Simulation summary

Mg2SiTe2Se2 (space group Fmm2) by HLE16 -> hole conductivity effective mass (directional harmonic mean) 1.354 m_0